First-principles data

Formula, Case, Theory, Remark, Result
S substituting for Si at the Σ9 (221)[1-10] symmetric tilt grain boundary in fluorite CoSi2, 0.79 solute atoms per nm², RPBE, not checked against measurements, segregation energy from the same sort of site in bulk CoSi2 (negative if bound) (most stable site) -0.75 eV
gas-phase dissociative electron attachment e⁻ + CoCl(tmeda) → Co(tmeda)⁻ (as loosely held pieces) + Cl, tmeda: tetramethylethylenediamine, B2GP-PLYP-D3(BJ)//ωB97X-D3(BJ), not checked against measurements, thermochemical threshold energy at 0 K 5.13 eV